First-principles data

## Ra$_{2}$P in P$\bar{3}$m1
r2SCAN+D4 results
ΔE$_{f}$: -0.88 eV/atom

## NaFe16Ge7O32 in R3m
r2SCAN+U results
ΔE$_{f}$: -1.70 eV/atom

## SiC in P2$_{1}$/c
r2SCAN results
ΔE$_{f}$: -0.23 eV/atom
measured: SiC (phase not stated): formation enthalpy -65.3 kJ/mol (298 K)

## Sr$_{4}$O$_{3}$ in Pm$\bar{3}$m
r2SCAN+rVV10 results
ΔE$_{f}$: -2.49 eV/atom

## Lu$_{5}$Si$_{3}$C in P6$_{3}$/mcm
r2SCAN results
ΔE$_{f}$: -0.72 eV/atom

## Mg4Co7Ge in Amm2
r2SCAN results
ΔE$_{f}$: -0.04 eV/atom

## InSn2I5 in Cmcm
r2SCAN results
ΔE$_{f}$: -0.49 eV/atom

## Lu$_{5}$MgAl$_{5}$SiO$_{18}$ in P$\bar{1}$
r2SCAN results
ΔE$_{f}$: -3.47 eV/atom

## Sr2RuTaO6 in P21/c
r2SCAN results
ΔE$_{f}$: -2.75 eV/atom

## TaPtAl in P6$_{3}$/mmc
r2SCAN results
ΔE$_{f}$: -0.69 eV/atom

## TlIn$_{2}$F$_{7}$ in Cmmm
r2SCAN+rVV10 results
ΔE$_{f}$: -2.69 eV/atom

## Zr$_{32}$N$_{43}$ in C2/m
r2SCAN results
ΔE$_{f}$: -1.76 eV/atom

## rock-salt BaO
PBE0 results
ΔE$_{f}$: -2.59 eV/atom
measured: formation enthalpy -558.1 kJ/mol (cubic, 293 K)

## CdS in C2/m
r2SCAN+rVV10 results
ΔE$_{f}$: -0.73 eV/atom
measured: CdS (hexagonal, P63mc): formation enthalpy -149.4 kJ/mol (298 K)

## Fe6NiGaN in F-43m
r2SCAN results
ΔE$_{f}$: -0.01 eV/atom

## Ag8PbMg16ZnGa6S32 in P-42m
r2SCANh results
ΔE$_{f}$: -1.13 eV/atom

## Ni3V2O8 in P21/c
r2SCAN+U results
ΔE$_{f}$: -1.83 eV/atom

## ScIrAl$_{4}$GeSi in R3m
r2SCAN results
ΔE$_{f}$: -0.59 eV/atom

## CuZn$_{19}$SnGe$_{19}$N$_{40}$ in P1
r2SCAN results
ΔE$_{f}$: -0.29 eV/atom

## Sc$_{7}$VO$_{12}$ in C2/c
HSE06 results
ΔE$_{f}$: -3.61 eV/atom

## Pt$_{3}$Rh$_{6}$Se$_{16}$ in P2/m
r2SCAN+rVV10 results
ΔE$_{f}$: -0.37 eV/atom

## MoTe in P6/m, spin-unpolarized
r2SCAN results
ΔE$_{f}$: -0.27 eV/atom

## Cu$_{5}$Sn$_{4}$ in C2/m
r2SCAN results
ΔE$_{f}$: 0.03 eV/atom

## KThCuPo$_{3}$ in Cmcm
r2SCAN+rVV10 results
ΔE$_{f}$: -0.87 eV/atom

## ScHf$_{2}$TaC$_{4}$ in R$\bar{3}$m
r2SCAN results
ΔE$_{f}$: -0.88 eV/atom

## V4SiSb2 in I4/mcm
PBEsol results
ΔE$_{f}$: -0.35 eV/atom

## RbBaTa$_{2}$Nb$_{3}$O$_{9}$ in P4mm
r2SCAN results
ΔE$_{f}$: -2.72 eV/atom

## Ca$_{7}$Mn$_{8}$SbTe$_{8}$O$_{48}$ in P1
r2SCAN+U results
ΔE$_{f}$: -1.97 eV/atom

## Sr$_{2}$MgSe$_{2}$F$_{2}$ in I4/mmm
r2SCAN results
ΔE$_{f}$: -2.86 eV/atom

## Mg$_{7}$Pt$_{23}$Au$_{4}$ in Cmmm
r2SCAN results
ΔE$_{f}$: -0.51 eV/atom

## Hg2Ta2O7 in Fd-3m
r2SCAN+rVV10 results
ΔE$_{f}$: -2.20 eV/atom

## Pd$_{16}$Se$_{7}$ in I$\bar{4}$3m
HSE06 results
ΔE$_{f}$: -0.34 eV/atom